{"compound": "Ho5NiSb2", "space_group": "Pnma", "method": "r2SCAN+rVV10", "net spin moment without 4f moments (with spin-orbit coupling) [μB per formula unit]": 0.82}